Simulation summary

| Formula | Space group | Case | Functional | Remark | Substitution energy [eV] |
|---|---|---|---|---|---|
| Si5CGe4 | R3m | Si-site Bi (Bi_Si) (site 2 of 5), sublattice concentration 1/15 | SevenNet-0 (machine-learned potential) | - | 1.1 |
| Mo6PtAl | Pm-3 | Pt-site Cu (Cu_Pt), sublattice concentration 1/4 | PET-OMat-S (machine-learned potential) | - | 1.5 |
| HfZrGe2O8 | I-4 | Sb substituting for Ge (site 2 of 2), 1 in 4 | DFT-PBEsol | doubtful | 2.7 |
| Mo2STe3 | P-3m1 | Mo-site In (In_Mo) (next to 6 Te), sublattice concentration 1/12 | DFT (LDA) | doubtful: it includes the strain energy of another functional's geometry | 3.1 |
| HfZrTiN3 | P3m1 | Hf-site vanadium, sublattice concentration 1/4 | PET-OMat-S (machine-learned potential) | - | 1.7 |
| clausthalite (PbSe) | - | Se-site As (As_Se), sublattice concentration 1/16 | AM05 | - | 1.6 |
| Ge3Si3N8 | Cc | Sb substituting for Ge (site 2 of 3), 1 in 6 | SevenNet-0 (machine-learned potential) | - | 2.5 |
| SrMg2Sb2 | P-3m1 | Cd substituting for Mg, 1 in 12 | TPSS | doubtful: it includes the strain energy of another functional's geometry | 0.7 |
| RhCo | Amm2 | Co-site Fe (Fe_Co), -1.2% (10-10) epitaxial strain, dopant fraction 1/16 | PET-OMat-S (machine-learned potential) | - | -0.1 |
| WSSe | P-3m1 | Se-site As (As_Se), sublattice concentration 1/8 | r2SCAN+D3(BJ) | - | 1.5 |
| 6H-SiC | P63mc | C-site As (As_C) (site 1 of 3), sublattice concentration 1/24 | SevenNet-l3i5 (machine-learned potential) | - | 2.4 |
| 2H-SnS2 | P-3m1 | Sb substituting for Sn, under -1.6% of biaxial strain in the (0001) plane, 1 in 18 | MACE-MPA-0+D3(BJ) (machine-learned potential) | - | 0.9 |
| Ge5SiN8 | Pm | N-site S (S_N) (site 2 of 8), sublattice concentration 1/16 | PET-OMat-S+D3(BJ) (machine-learned potential) | - | 1.9 |
| Ge2Si | Pm | Si-site B (B_Si) (site 2 of 4), sublattice concentration 1/8 | DFT-PBE | - | 0.8 |
| SnSi5C6 | P3m1 | C-site N (N_C) (site 1 of 6), sublattice concentration 1/18 | DFT-PBE | - | 0.0 |
| Li2NbBiO6 | R-3 | Bi-site Ti (Ti_Bi), sublattice concentration 1/4 | MACE-MPA-0 (machine-learned potential) | - | -6.1 |
| Rb3Cr2Cl9 | P63/mmc | Cr-site Re (Re_Cr), sublattice concentration 1/4 | r2SCAN+rVV10 | - | 3.7 |
| C15 CaAl2 | - | Al-site Ga (Ga_Al), sublattice concentration 1/16 | DFT-r2SCAN | - | -0.2 |
| Hf2SSeTe2 | P3m1 | Hf-site La (La_Hf) (site 2 of 4), sublattice concentration 1/12 | DFT-PBE | doubtful: it includes the strain energy of another functional's geometry | 0.3 |
| antifluorite Mg2Si | - | Mg-site Sb (Sb_Mg), sublattice concentration 1/32 | DFT-PBEsol | doubtful | 1.4 |
| ScAlN2 | P3m1 | N-site Se (Se_N) (site 2 of 6), sublattice concentration 1/18 | DFT-PBE | doubtful: it includes the strain energy of another functional's geometry | 3.5 |
| HfTiC2 | R-3m | C-site P (P_C), sublattice concentration 1/14 | DFT-r2SCAN | - | 0.6 |
| 1T-HfS2 | P-3m1 | Te substituting for S, 1 in 18 | r2SCAN+D3(BJ) | - | 1.6 |
| HfSiO4 | I41/amd | O-site P (P_O), sublattice concentration 1/24 | SevenNet-l3i5 (machine-learned potential) | - | 7.9 |